ferroelectric orthorhombic hafnium dioxide, N–Ta complex (N_{O}–Ta_{Hf}), charge +1, spin 1/2, on the O site with 3 Hf at a mean 2.10 Å, about C1 symmetry, nucleus: Ta with 1 N at 2.00 Å and 6 O at 2.02 to 2.15 Å, part of the defect, 2.0 Å from the atom with the most spin by PBEsol on HSE06 geometries (remark: transition-metal guests' couplings missed their lab check; the electron may be partly the host's own; the isotropic part lacks core polarization) => ¹⁸¹Ta anisotropic hyperfine parameter b (A∥ = a + 2b) 2.12 MHz
4H-carborundum, Ta in an interstitial position (Ta_{i}), 4H polytype, charge +2, spin 1/2, about Cs symmetry, nucleus: Ta with 6 C at 2.03 to 2.50 Å and 5 Si at 2.26 to 2.51 Å, part of the defect and with the most spin by DD-PBE0 on HSE06 geometries (remark: transition-metal guests' couplings missed their lab check; the orbital term is left out, and may be large; the isotropic part lacks core polarization) => ¹⁸¹Ta anisotropic hyperfine parameter b (A∥ = a + 2b) -34.0 MHz
baddeleyite (zirconium oxide), Ta–O complex (Ta_{Zr}–O_{i}), charge 0, spin 1/2, about C1 symmetry, nucleus: Ta with 7 O at 1.94 to 2.31 Å, part of the defect, 3.73 Å from the atom with the most spin by DD-PBE0 on HSE06 geometries (remark: transition-metal guests' couplings missed their lab check; this charge is never the stable one; the isotropic part lacks core polarization) => ¹⁸¹Ta anisotropic hyperfine parameter b (A∥ = a + 2b) -0.21 MHz